DFT results

Formula	Space group	System	Theory	Remark	Result
Hf2Zr2S7Se	#156	neutral interstitial hafnium (Hf_i), 48-atom simulation cell	r2SCAN+D3(BJ)	doubtful	cell spin magnetic moment 0.444 μ_B; largest single-site spin moment (m_max) 0.040 μ_B
Y3Pd2	#148	hafnium dopant on an yttrium site (HfY) (10-fold site), site fraction 1/18	HISS	-	near-Fermi-level density of states (DOS, window half-width ≈ 0.4 eV) 0.771 states/eV per atom
Pu2TaRh9	#164	-	DFT-LDA	-	mean atomic volume 14.6 Å³ per atom
Ba2RhNi2	#166	(11-20) face, 8.5 Å thin film	r2SCAN meta-GGA	-	near-Fermi-level density of states (DOS, window half-width ≈ 0.2 eV) 0.994 states/eV per atom
CoSeBr	#12	2D form, 4 monolayers	mBEEF	-	VBM depth below vacuum 6.13 eV
TaW	#129	niobium dopant on a tantalum site (NbTa), site fraction 1/16	HSE06 hybrid DFT	-	ΔE_sub 0.09 eV
IrRh2Pt	#123	(1 1 0) face, 5.7 Å thin film	HSEsol+SOC	-	near-Fermi-level density of states (DOS, window half-width ≈ 0.2 eV) 0.930 states/eV per atom
CaAl2O4	P21/m	Ga substituting for Ca, 1 in 4	DFT (PBEsol)	-	ΔE_sub 5.43 eV